BiKP2S6 in P2_1, electrons | HSE06 + SOC | Seebeck coefficient α for a doping density of 1e+18/cm³ at 300 K: -645 μV/K | Seebeck coefficient α for a doping density of 1e+19/cm³ at 300 K: -447 μV/K | Seebeck coefficient α for a doping density of 1e+20/cm³ at 300 K: -250 μV/K | Seebeck coefficient α for a doping density of 1e+21/cm³ at 300 K: -61 μV/K
ordered PtSe0.5S0.5 in P-4m2, holes | HSE06 + SOC | Seebeck coefficient α for a doping density of 1e+18/cm³ at 300 K: 542 μV/K | Seebeck coefficient α for a doping density of 1e+19/cm³ at 300 K: 352 μV/K | Seebeck coefficient α for a doping density of 1e+20/cm³ at 300 K: 209 μV/K | Seebeck coefficient α for a doping density of 1e+21/cm³ at 300 K: 100 μV/K
stannite SnCdAg2Se4, electrons | r²SCAN + SOC (remark: The undoped crystal's own electrons and holes change the coefficient by 10 μV/K or more up to 10¹⁸ per cm³ at 600 K and up to 10¹⁹ at 900 K, and the second set's often at heavier doping and lower temperature too. Those values hang on the gap, and on giving electrons and holes the same relaxation time. r2SCAN usually makes a gap too narrow. HSE06 gives these bands a gap of 0.65 eV) | Seebeck coefficient α for a doping density of 1e+18/cm³ at 300 K: -133 μV/K | Seebeck coefficient α for a doping density of 1e+19/cm³ at 300 K: -52 μV/K
AgCd2GaSe4 in I-42m, electrons | HSE06 + SOC | Seebeck coefficient α for a doping density of 1e+18/cm³ at 300 K: -225 μV/K | Seebeck coefficient α for a doping density of 1e+19/cm³ at 300 K: -77 μV/K | Seebeck coefficient α for a doping density of 1e+20/cm³ at 300 K: -21 μV/K
strontium zinc oxide (Sr2Zn3O5) in Immm, holes | HSE06 + SOC | Seebeck coefficient α for a doping density of 1e+18/cm³ at 300 K: 633 μV/K | Seebeck coefficient α for a doping density of 1e+19/cm³ at 300 K: 435 μV/K | Seebeck coefficient α for a doping density of 1e+20/cm³ at 300 K: 237 μV/K | Seebeck coefficient α for a doping density of 1e+21/cm³ at 300 K: 60 μV/K
LiBH4 in Pnma, electrons | HSE06 + SOC | Seebeck coefficient α for a doping density of 1e+18/cm³ at 300 K: -704 μV/K | Seebeck coefficient α for a doping density of 1e+19/cm³ at 300 K: -505 μV/K | Seebeck coefficient α for a doping density of 1e+20/cm³ at 300 K: -310 μV/K | Seebeck coefficient α for a doping density of 1e+21/cm³ at 300 K: -131 μV/K
hexagonal barium dibromide, holes | r²SCAN + SOC | Seebeck coefficient α for a doping density of 1e+18/cm³ at 300 K: 648 μV/K | Seebeck coefficient α for a doping density of 1e+19/cm³ at 300 K: 450 μV/K | Seebeck coefficient α for a doping density of 1e+20/cm³ at 300 K: 256 μV/K | Seebeck coefficient α for a doping density of 1e+21/cm³ at 300 K: 91 μV/K
PdSrP2O7 in Imma, electrons | r²SCAN + SOC (remark: The undoped crystal's own electrons and holes change the coefficient by 10 μV/K or more up to 10¹⁸ per cm³ at 600 K and up to 10²⁰ at 900 K, and the second set's often at heavier doping and lower temperature too. Those values, of which some even have their sign reversed, hang on the gap, and on giving electrons and holes the same relaxation time. r2SCAN usually makes a gap too narrow. HSE06 gives these bands a gap of 2.55 eV; The electrons are so heavy that they may hop rather than move in bands, which the calculation assumes) | Seebeck coefficient α for a doping density of 1e+18/cm³ at 300 K: -691 μV/K | Seebeck coefficient α for a doping density of 1e+19/cm³ at 300 K: -493 μV/K | Seebeck coefficient α for a doping density of 1e+20/cm³ at 300 K: -295 μV/K | Seebeck coefficient α for a doping density of 1e+21/cm³ at 300 K: -105 μV/K
CaGe2 in P63mc, electrons | HSE06 + SOC | Seebeck coefficient α for a doping density of 1e+18/cm³ at 300 K: -33 μV/K | Seebeck coefficient α for a doping density of 1e+19/cm³ at 300 K: -34 μV/K | Seebeck coefficient α for a doping density of 1e+20/cm³ at 300 K: -36 μV/K | Seebeck coefficient α for a doping density of 1e+21/cm³ at 300 K: -31 μV/K
Cu2ZnSiSe4 in Pmn21, electrons | HSE06 + SOC | Seebeck coefficient α for a doping density of 1e+18/cm³ at 300 K: -260 μV/K | Seebeck coefficient α for a doping density of 1e+19/cm³ at 300 K: -99 μV/K | Seebeck coefficient α for a doping density of 1e+20/cm³ at 300 K: -34 μV/K
ScIn(BO3)2 in R-3, electrons | HSE06 + SOC | Seebeck coefficient α for a doping density of 1e+18/cm³ at 300 K: -442 μV/K | Seebeck coefficient α for a doping density of 1e+19/cm³ at 300 K: -247 μV/K | Seebeck coefficient α for a doping density of 1e+20/cm³ at 300 K: -82 μV/K | Seebeck coefficient α for a doping density of 1e+21/cm³ at 300 K: -41 μV/K
1T-zirconium disulphide in P-3m1, holes | r²SCAN + SOC (remark: The undoped crystal's own electrons and holes change the coefficient by 10 μV/K or more up to 10¹⁸ per cm³ at 900 K, and the second set's often at heavier doping and lower temperature too. Those values hang on the gap, and on giving electrons and holes the same relaxation time. r2SCAN usually makes a gap too narrow. HSE06 gives these bands a gap of 1.66 eV) | Seebeck coefficient α for a doping density of 1e+18/cm³ at 300 K: 582 μV/K | Seebeck coefficient α for a doping density of 1e+19/cm³ at 300 K: 383 μV/K | Seebeck coefficient α for a doping density of 1e+20/cm³ at 300 K: 185 μV/K | Seebeck coefficient α for a doping density of 1e+21/cm³ at 300 K: 43 μV/K
Ba2Ti7O16 in R-3, holes | r²SCAN + SOC | Seebeck coefficient α for a doping density of 1e+18/cm³ at 300 K: 753 μV/K | Seebeck coefficient α for a doping density of 1e+19/cm³ at 300 K: 555 μV/K | Seebeck coefficient α for a doping density of 1e+20/cm³ at 300 K: 359 μV/K | Seebeck coefficient α for a doping density of 1e+21/cm³ at 300 K: 168 μV/K
Mg3ZnO4 in P4/mmm, holes | r²SCAN + SOC | Seebeck coefficient α for a doping density of 1e+18/cm³ at 300 K: 608 μV/K | Seebeck coefficient α for a doping density of 1e+19/cm³ at 300 K: 410 μV/K | Seebeck coefficient α for a doping density of 1e+20/cm³ at 300 K: 212 μV/K | Seebeck coefficient α for a doping density of 1e+21/cm³ at 300 K: 44 μV/K
marcasite-type ruthenium diantimonide in Pnnm, electrons | HSE06 + SOC | Seebeck coefficient α for a doping density of 1e+18/cm³ at 300 K: -507 μV/K | Seebeck coefficient α for a doping density of 1e+19/cm³ at 300 K: -311 μV/K | Seebeck coefficient α for a doping density of 1e+20/cm³ at 300 K: -134 μV/K | Seebeck coefficient α for a doping density of 1e+21/cm³ at 300 K: -36 μV/K
barium magnesium bismuth antimonide (Ba2MgBiSb) in Cmc2_1, electrons | HSE06 + SOC | Seebeck coefficient α for a doping density of 1e+18/cm³ at 300 K: -393 μV/K | Seebeck coefficient α for a doping density of 1e+19/cm³ at 300 K: -205 μV/K | Seebeck coefficient α for a doping density of 1e+20/cm³ at 300 K: -70 μV/K | Seebeck coefficient α for a doping density of 1e+21/cm³ at 300 K: -28 μV/K
zirconium ruthenium antimonide (Zr2Ru3Sb2) in R3m, electrons | HSE06 + SOC | Seebeck coefficient α for a doping density of 1e+18/cm³ at 300 K: -792 μV/K | Seebeck coefficient α for a doping density of 1e+19/cm³ at 300 K: -593 μV/K | Seebeck coefficient α for a doping density of 1e+20/cm³ at 300 K: -396 μV/K | Seebeck coefficient α for a doping density of 1e+21/cm³ at 300 K: -205 μV/K
C4H6ClLiN2 in Pca2_1, holes | r²SCAN + SOC | Seebeck coefficient α for a doping density of 1e+18/cm³ at 300 K: 714 μV/K | Seebeck coefficient α for a doping density of 1e+19/cm³ at 300 K: 516 μV/K | Seebeck coefficient α for a doping density of 1e+20/cm³ at 300 K: 316 μV/K | Seebeck coefficient α for a doping density of 1e+21/cm³ at 300 K: 109 μV/K
tellurite (tellurium(IV) oxide), electrons | r²SCAN + SOC | Seebeck coefficient α for a doping density of 1e+18/cm³ at 300 K: -556 μV/K | Seebeck coefficient α for a doping density of 1e+19/cm³ at 300 K: -359 μV/K | Seebeck coefficient α for a doping density of 1e+20/cm³ at 300 K: -176 μV/K | Seebeck coefficient α for a doping density of 1e+21/cm³ at 300 K: -56 μV/K
ordered CdSnAs0.5P1.5 in C2, electrons | HSE06 + SOC | Seebeck coefficient α for a doping density of 1e+18/cm³ at 300 K: -175 μV/K | Seebeck coefficient α for a doping density of 1e+19/cm³ at 300 K: -55 μV/K
erbium silver germanide (ErAgGe) in P-62m, electrons | HSE06 | Seebeck coefficient α for a doping density of 1e+18/cm³ at 300 K: -19 μV/K | Seebeck coefficient α for a doping density of 1e+19/cm³ at 300 K: -19 μV/K | Seebeck coefficient α for a doping density of 1e+20/cm³ at 300 K: -19 μV/K | Seebeck coefficient α for a doping density of 1e+21/cm³ at 300 K: -14 μV/K
scandium tantalum sulfide (ScTaS4) in P2/m, holes | r²SCAN + SOC (remark: The undoped crystal's own electrons and holes change the coefficient by 10 μV/K or more up to 10¹⁸ per cm³ at 300 K, up to 10¹⁹ at 600 K and up to 10²⁰ at 900 K, and the second set's often at heavier doping and lower temperature too. Those values, of which some even have their sign reversed, hang on the gap, and on giving electrons and holes the same relaxation time. r2SCAN usually makes a gap too narrow. HSE06 gives these bands a gap of 0.70 eV) | Seebeck coefficient α for a doping density of 1e+18/cm³ at 300 K: 544 μV/K | Seebeck coefficient α for a doping density of 1e+19/cm³ at 300 K: 370 μV/K | Seebeck coefficient α for a doping density of 1e+20/cm³ at 300 K: 178 μV/K | Seebeck coefficient α for a doping density of 1e+21/cm³ at 300 K: 47 μV/K
LiGaBr4 in P21/c, holes | HSE06 + SOC | Seebeck coefficient α for a doping density of 1e+18/cm³ at 300 K: 610 μV/K | Seebeck coefficient α for a doping density of 1e+19/cm³ at 300 K: 413 μV/K | Seebeck coefficient α for a doping density of 1e+20/cm³ at 300 K: 230 μV/K | Seebeck coefficient α for a doping density of 1e+21/cm³ at 300 K: 84 μV/K
holmium rhodium carbide (HoRh3C) in Pm-3m, electrons | r²SCAN + SOC (remark: The undoped crystal's own electrons and holes change the coefficient by 10 μV/K or more up to 10²¹ per cm³ at 300 K, up to 10²¹ at 600 K and up to 10²¹ at 900 K, and the second set's often at heavier doping and lower temperature too. Those values hang on the overlap, and on giving electrons and holes the same relaxation time. r2SCAN can close a real gap. In the DFT code and without spin-orbit coupling, HSE06 gives these bands no gap) | Seebeck coefficient α for a doping density of 1e+18/cm³ at 300 K: -10 μV/K | Seebeck coefficient α for a doping density of 1e+19/cm³ at 300 K: -10 μV/K | Seebeck coefficient α for a doping density of 1e+20/cm³ at 300 K: -11 μV/K | Seebeck coefficient α for a doping density of 1e+21/cm³ at 300 K: -12 μV/K
ZrK2Ge2O7 in C2/c, holes | r²SCAN + SOC | Seebeck coefficient α for a doping density of 1e+18/cm³ at 300 K: 708 μV/K | Seebeck coefficient α for a doping density of 1e+19/cm³ at 300 K: 510 μV/K | Seebeck coefficient α for a doping density of 1e+20/cm³ at 300 K: 315 μV/K | Seebeck coefficient α for a doping density of 1e+21/cm³ at 300 K: 142 μV/K
ZrBa5N4F2 in Amm2, holes | r²SCAN + SOC (remark: The undoped crystal's own electrons and holes change the coefficient by 10 μV/K or more up to 10¹⁸ per cm³ at 900 K, and the second set's often at heavier doping and lower temperature too. Those values hang on the gap, and on giving electrons and holes the same relaxation time. r2SCAN usually makes a gap too narrow. HSE06 gives these bands a gap of 1.81 eV) | Seebeck coefficient α for a doping density of 1e+18/cm³ at 300 K: 593 μV/K | Seebeck coefficient α for a doping density of 1e+19/cm³ at 300 K: 395 μV/K | Seebeck coefficient α for a doping density of 1e+20/cm³ at 300 K: 203 μV/K | Seebeck coefficient α for a doping density of 1e+21/cm³ at 300 K: 76 μV/K
half-Heusler RhHfSb in F-43m, holes | r²SCAN + SOC (remark: The undoped crystal's own electrons and holes change the coefficient by 10 μV/K or more up to 10¹⁸ per cm³ at 900 K, and the second set's often at heavier doping and lower temperature too. Those values hang on the gap, and on giving electrons and holes the same relaxation time. HSE06 gives these bands a gap of 1.44 eV) | Seebeck coefficient α for a doping density of 1e+18/cm³ at 300 K: 545 μV/K | Seebeck coefficient α for a doping density of 1e+19/cm³ at 300 K: 349 μV/K | Seebeck coefficient α for a doping density of 1e+20/cm³ at 300 K: 170 μV/K | Seebeck coefficient α for a doping density of 1e+21/cm³ at 300 K: 47 μV/K
calcium gallium niobium oxide (Ca2GaNbO6) in C2/m, electrons | r²SCAN + SOC | Seebeck coefficient α for a doping density of 1e+18/cm³ at 300 K: -586 μV/K | Seebeck coefficient α for a doping density of 1e+19/cm³ at 300 K: -392 μV/K | Seebeck coefficient α for a doping density of 1e+20/cm³ at 300 K: -218 μV/K | Seebeck coefficient α for a doping density of 1e+21/cm³ at 300 K: -94 μV/K
L11 silver antimony ditelluride, holes | r²SCAN + SOC (remark: The undoped crystal's own electrons and holes change the coefficient by 10 μV/K or more up to 10²¹ per cm³ at 300 K, up to 10²¹ at 600 K and up to 10²¹ at 900 K, and the second set's often at heavier doping and lower temperature too. Those values hang on the overlap, and on giving electrons and holes the same relaxation time. r2SCAN can close a real gap. HSE06 gives these bands no gap) | Seebeck coefficient α for a doping density of 1e+18/cm³ at 300 K: 21 μV/K | Seebeck coefficient α for a doping density of 1e+19/cm³ at 300 K: 21 μV/K | Seebeck coefficient α for a doping density of 1e+20/cm³ at 300 K: 23 μV/K | Seebeck coefficient α for a doping density of 1e+21/cm³ at 300 K: 21 μV/K
zirconium titanium nitride (ZrTi2N4) in Cmcm, electrons | HSE06 + SOC | Seebeck coefficient α for a doping density of 1e+18/cm³ at 300 K: -4 μV/K | Seebeck coefficient α for a doping density of 1e+19/cm³ at 300 K: -5 μV/K | Seebeck coefficient α for a doping density of 1e+20/cm³ at 300 K: -19 μV/K | Seebeck coefficient α for a doping density of 1e+21/cm³ at 300 K: -16 μV/K
barium zinc fluoride (Ba2ZnF6) in Cmce, holes | HSE06 + SOC (remark: The holes are so heavy that they may hop rather than move in bands, which the calculation assumes) | Seebeck coefficient α for a doping density of 1e+18/cm³ at 300 K: 768 μV/K | Seebeck coefficient α for a doping density of 1e+19/cm³ at 300 K: 570 μV/K | Seebeck coefficient α for a doping density of 1e+20/cm³ at 300 K: 374 μV/K | Seebeck coefficient α for a doping density of 1e+21/cm³ at 300 K: 189 μV/K
lanthanum gold tin sulfide (La3AuSnS7) in P6_3, electrons | r²SCAN + SOC | Seebeck coefficient α for a doping density of 1e+18/cm³ at 300 K: -634 μV/K | Seebeck coefficient α for a doping density of 1e+19/cm³ at 300 K: -436 μV/K | Seebeck coefficient α for a doping density of 1e+20/cm³ at 300 K: -245 μV/K | Seebeck coefficient α for a doping density of 1e+21/cm³ at 300 K: -70 μV/K